Relaxed structures from a DFT study of the reaction CH3(g) + H* → CH4(g) (abstraction by a radical) at a surface Ge atom on H-covered Ge(001)-2×1

They can include metastable forms and reference structures, such as a clean host or a free molecule. Learned potentials proposed many of the starting structures, and made any amorphous part.

A slab (Ge112H47, net moment 1 μB), relaxed in r2SCAN+rVV10 with the first 64 atoms held:
159
Lattice="16.001 0 0 0 16.001 0 0 0 27.5" pbc="T T F"
H 2 0.829 6
H 6 0.829 6
H 10.001 0.829 6
H 14.001 0.829 6
H 2 3.171 6
H 6 3.171 6
H 10.001 3.171 6
H 14.001 3.171 6
H 2 4.829 6
H 6 4.829 6
H 10.001 4.829 6
H 14.001 4.829 6
H 2 7.171 6
H 6 7.171 6
H 10.001 7.171 6
H 14.001 7.171 6
H 2 8.83 6
H 6 8.83 6
H 10.001 8.83 6
H 14.001 8.83 6
H 2 11.172 6
H 6 11.172 6
H 10.001 11.172 6
H 14.001 11.172 6
H 2 12.83 6
H 6 12.83 6
H 10.001 12.83 6
H 14.001 12.83 6
H 2 15.172 6
H 6 15.172 6
H 10.001 15.172 6
H 14.001 15.172 6
Ge 2 2 7
Ge 6 2 7
Ge 10.001 2 7
Ge 14.001 2 7
Ge 2 6 7
Ge 6 6 7
Ge 10.001 6 7
Ge 14.001 6 7
Ge 2 10.001 7
Ge 6 10.001 7
Ge 10.001 10.001 7
Ge 14.001 10.001 7
Ge 2 14.001 7
Ge 6 14.001 7
Ge 10.001 14.001 7
Ge 14.001 14.001 7
Ge 0 2 8.414
Ge 4 2 8.414
Ge 8.001 2 8.414
Ge 12.001 2 8.414
Ge 0 6 8.414
Ge 4 6 8.414
Ge 8.001 6 8.414
Ge 12.001 6 8.414
Ge 0 10.001 8.414
Ge 4 10.001 8.414
Ge 8.001 10.001 8.414
Ge 12.001 10.001 8.414
Ge 0 14.001 8.414
Ge 4 14.001 8.414
Ge 8.001 14.001 8.414
Ge 12.001 14.001 8.414
Ge 4.031 0 9.822
Ge 7.968 0 9.821
Ge 12.034 0 9.822
Ge 15.97 0 9.822
Ge 4.031 4 9.822
Ge 7.97 4.001 9.823
Ge 12.032 4.001 9.824
Ge 15.97 4 9.821
Ge 4.031 8 9.822
Ge 7.968 8.001 9.823
Ge 12.033 8 9.823
Ge 15.97 8.001 9.822
Ge 4.031 12.001 9.822
Ge 7.97 12 9.823
Ge 12.032 11.999 9.824
Ge 15.97 12.001 9.821
Ge 2 0 11.149
Ge 10.001 0 11.145
Ge 2 4 11.149
Ge 2 8.001 11.149
Ge 9.999 8.001 11.15
Ge 2 12.001 11.149
Ge 9.999 4.001 11.154
Ge 9.999 12.001 11.154
Ge 5.999 0 11.318
Ge 14.002 0 11.32
Ge 6 3.998 11.319
Ge 14.003 3.999 11.319
Ge 5.999 8.001 11.32
Ge 14.002 8 11.322
Ge 6 12.003 11.319
Ge 14.003 12.002 11.319
Ge 2 2 12.512
Ge 10.001 1.997 12.51
Ge 2 6 12.511
Ge 10.009 6.008 12.52
Ge 2.001 10.001 12.511
Ge 10.01 9.993 12.52
Ge 2 14.001 12.512
Ge 10.001 14.004 12.51
Ge 6 1.999 12.781
Ge 14.002 2 12.782
Ge 5.998 5.999 12.78
Ge 14.005 5.998 12.781
Ge 5.998 10.002 12.78
Ge 14.005 10.003 12.781
Ge 6 14.002 12.781
Ge 14.002 14.001 12.782
Ge 0.119 2 14.072
Ge 3.883 2 14.071
Ge 8.119 1.997 14.067
Ge 11.883 1.999 14.069
Ge 0.12 6 14.071
Ge 3.882 5.999 14.07
Ge 8.109 6.006 14.078
Ge 11.893 5.998 14.078
Ge 0.12 10.001 14.071
Ge 3.882 10.001 14.07
Ge 8.109 9.994 14.077
Ge 11.894 10.003 14.078
Ge 0.119 14.001 14.072
Ge 3.883 14.001 14.071
Ge 8.119 14.004 14.068
Ge 11.883 14.002 14.07
Ge 0.753 0 15.333
Ge 3.248 0 15.332
Ge 8.753 0 15.332
Ge 11.248 0 15.332
Ge 0.754 4 15.333
Ge 3.249 4 15.332
Ge 8.751 3.998 15.324
Ge 11.247 3.997 15.331
Ge 0.754 8.001 15.331
Ge 3.25 8 15.33
Ge 11.262 8.001 15.338
Ge 0.754 12.001 15.332
Ge 3.249 12.001 15.332
Ge 8.752 12.003 15.323
Ge 11.247 12.004 15.331
Ge 8.746 8 15.367
H 0.218 -0.001 16.775
H 3.784 0 16.775
H 8.216 0 16.774
H 11.784 0.001 16.774
H 0.218 4 16.775
H 3.785 4.001 16.774
H 8.216 3.992 16.765
H 11.779 3.993 16.775
H 0.22 8 16.774
H 3.786 8.001 16.772
H 11.819 8.001 16.772
H 0.218 12 16.775
H 3.785 12.001 16.774
H 8.216 12.007 16.765
H 11.779 12.009 16.774
